Calculated properties

r²SCAN gives WMn2P12 [C2/c] an average QTAIM atomic volume of W of 14.5 Å3, an average QTAIM atomic volume of Mn of 9.6 Å3 and an average QTAIM atomic volume of P of 15.2 Å3.
r²SCAN predicts that Er₂Ni₃Si₅ [Ibam, no. 72] has an average QTAIM atomic volume of Er of 14.5 Å3, an average QTAIM atomic volume of Ni of 14.2 Å3 and an average QTAIM atomic volume of Si of 14.9 Å3.
r²SCAN predicts that La₃PdPt₂In₃ [P6̄2m, no. 189] has an average QTAIM atomic volume of La of 22.0 Å3, an average QTAIM atomic volume of Pd of 23.0 Å3, an average QTAIM atomic volume of Pt of 28.6 Å3 and an average QTAIM atomic volume of In of 23.4 Å3.
r2SCAN+rVV10 predicts that CsRb₂GaAs₂ [Ibam, no. 72] has an average QTAIM atomic volume of Cs of 38.8 Å3, an average QTAIM atomic volume of Rb of 32.7 Å3, an average QTAIM atomic volume of Ga of 17.2 Å3 and an average QTAIM atomic volume of As of 44.2 Å3.
r²SCAN gives Mo9Se11 [P63/m] an average QTAIM atomic volume of Mo of 14.2 Å3 and an average QTAIM atomic volume of Se of 29.6 Å3.
r²SCAN gives Sr₂Au₅Ga₄ [Fmmm, no. 69] an average QTAIM atomic volume of Sr of 20.2 Å3, an average QTAIM atomic volume of Au of 26.2 Å3 and an average QTAIM atomic volume of Ga of 17.1 Å3.
r²SCAN gives Mg2Rh2In [Immm] an average QTAIM atomic volume of Mg of 6.2 Å3, an average QTAIM atomic volume of Rh of 27.7 Å3 and an average QTAIM atomic volume of In of 21.0 Å3.
r2SCAN+U gives LiUBrF4 [C2/m] an average QTAIM atomic volume of Li of 3.2 Å3, an average QTAIM atomic volume of U of 16.9 Å3, an average QTAIM atomic volume of Br of 37.0 Å3 and an average QTAIM atomic volume of F of 16.4 Å3.
r²SCAN gives NiPt6Ge [Fmmm] an average QTAIM atomic volume of Ni of 9.7 Å3, an average QTAIM atomic volume of Pt of 16.2 Å3 and an average QTAIM atomic volume of Ge of 11.0 Å3.
r2SCAN+rVV10 predicts that Sr₃IBr₅ [Cmmm, no. 65] has an average QTAIM atomic volume of Sr of 19.9 Å3, an average QTAIM atomic volume of I of 58.0 Å3 and an average QTAIM atomic volume of Br of 46.4 Å3.
r²SCAN gives ZrAu₅Zn₄ [P4/mmm, no. 123] an average QTAIM atomic volume of Zr of 14.4 Å3, an average QTAIM atomic volume of Au of 20.8 Å3 and an average QTAIM atomic volume of Zn of 11.5 Å3.
r2SCAN+U predicts that BaCoTe₂O₈ [C2/m, no. 12] has an average QTAIM atomic volume of Ba of 25.7 Å3, an average QTAIM atomic volume of Co of 9.1 Å3, an average QTAIM atomic volume of Te of 12.8 Å3 and an average QTAIM atomic volume of O of 16.6 Å3.
r²SCAN gives Ti3S4 [Cmmm] an average QTAIM atomic volume of Ti of 9.6 Å3 and an average QTAIM atomic volume of S of 22.8 Å3.
r2SCAN+rVV10 predicts that CsInPo₂ [I4/mcm, no. 140] has an average QTAIM atomic volume of Cs of 36.5 Å3, an average QTAIM atomic volume of In of 26.0 Å3 and an average QTAIM atomic volume of Po of 50.9 Å3.
r²SCAN predicts that Y3ZrNi8 [R3m] has an average QTAIM atomic volume of Y of 14.2 Å3, an average QTAIM atomic volume of Zr of 14.7 Å3 and an average QTAIM atomic volume of Ni of 14.9 Å3.
r²SCAN predicts that VCuSn2 [P4/nmm] has an average QTAIM atomic volume of V of 13.5 Å3, an average QTAIM atomic volume of Cu of 14.8 Å3 and an average QTAIM atomic volume of Sn of 23.1 Å3.
r²SCAN gives LaMgSn [Pnma] an average QTAIM atomic volume of La of 27.2 Å3, an average QTAIM atomic volume of Mg of 9.3 Å3 and an average QTAIM atomic volume of Sn of 48.7 Å3.
r2SCAN+U predicts that TlCrP2O7 [P21/c] has an average QTAIM atomic volume of Tl of 29.1 Å3, an average QTAIM atomic volume of Cr of 7.7 Å3, an average QTAIM atomic volume of P of 2.8 Å3 and an average QTAIM atomic volume of O of 14.8 Å3.
r²SCAN predicts that Pd₃Au₂Sn [Cmmm, no. 65] has an average QTAIM atomic volume of Pd of 16.0 Å3, an average QTAIM atomic volume of Au of 18.3 Å3 and an average QTAIM atomic volume of Sn of 15.4 Å3.
r²SCAN predicts that NaClO₂ [C2/c, no. 15] has an average QTAIM atomic volume of Na of 8.5 Å3, an average QTAIM atomic volume of Cl of 18.7 Å3 and an average QTAIM atomic volume of O of 15.8 Å3.
r2SCAN+rVV10 gives SrLaPd [Cmcm, no. 63] an average QTAIM atomic volume of Sr of 35.5 Å3, an average QTAIM atomic volume of La of 37.9 Å3 and an average QTAIM atomic volume of Pd of 30.1 Å3.
r²SCAN predicts that Y₃RuSn₃ [C2/m, no. 12] has an average QTAIM atomic volume of Y of 17.5 Å3, an average QTAIM atomic volume of Ru of 26.1 Å3 and an average QTAIM atomic volume of Sn of 32.4 Å3.
r²SCAN predicts that CaMgTi₂O₆ [C2/c, no. 15] has an average QTAIM atomic volume of Ca of 12.0 Å3, an average QTAIM atomic volume of Mg of 4.8 Å3, an average QTAIM atomic volume of Ti of 8.1 Å3 and an average QTAIM atomic volume of O of 15.4 Å3.
r2SCAN+rVV10 predicts that BiIn₄SnS₈ [R3m, no. 160] has an average QTAIM atomic volume of Bi of 23.3 Å3, an average QTAIM atomic volume of In of 18.0 Å3, an average QTAIM atomic volume of Sn of 28.4 Å3 and an average QTAIM atomic volume of S of 29.1 Å3.
r²SCAN predicts that MgZr₃Zn₂ [P4/mmm, no. 123] has an average QTAIM atomic volume of Mg of 7.0 Å3, an average QTAIM atomic volume of Zr of 21.6 Å3 and an average QTAIM atomic volume of Zn of 21.1 Å3.
r²SCAN predicts that Ta₃NbRu [C2/m, no. 12] has an average QTAIM atomic volume of Ta of 16.6 Å3, an average QTAIM atomic volume of Nb of 16.2 Å3 and an average QTAIM atomic volume of Ru of 19.2 Å3.
r2SCAN+U predicts that BaCoIrO₆ [P312, no. 149] has an average QTAIM atomic volume of Ba of 25.3 Å3, an average QTAIM atomic volume of Co of 7.0 Å3, an average QTAIM atomic volume of Ir of 10.7 Å3 and an average QTAIM atomic volume of O of 13.9 Å3.
r²SCAN gives HfCrAl [Amm2, no. 38] an average QTAIM atomic volume of Hf of 16.9 Å3, an average QTAIM atomic volume of Cr of 16.9 Å3 and an average QTAIM atomic volume of Al of 17.0 Å3.
r2SCAN+U gives TlSrUBr₆ [P3̄1c, no. 163] an average QTAIM atomic volume of Tl of 35.1 Å3, an average QTAIM atomic volume of Sr of 19.9 Å3, an average QTAIM atomic volume of U of 23.0 Å3 and an average QTAIM atomic volume of Br of 45.1 Å3.
r²SCAN gives TaV₂Pt [P4₂/mmc, no. 131] an average QTAIM atomic volume of Ta of 14.7 Å3, an average QTAIM atomic volume of V of 11.5 Å3 and an average QTAIM atomic volume of Pt of 23.1 Å3.
r²SCAN gives Rb3ReH8 [I-42m] an average QTAIM atomic volume of Rb of 28.1 Å3, an average QTAIM atomic volume of Re of 16.3 Å3 and an average QTAIM atomic volume of H of 9.7 Å3.
r2SCAN+rVV10 gives RuOBrCl [Imm2, no. 44] an average QTAIM atomic volume of Ru of 12.5 Å3, an average QTAIM atomic volume of O of 12.5 Å3, an average QTAIM atomic volume of Br of 27.9 Å3 and an average QTAIM atomic volume of Cl of 24.6 Å3.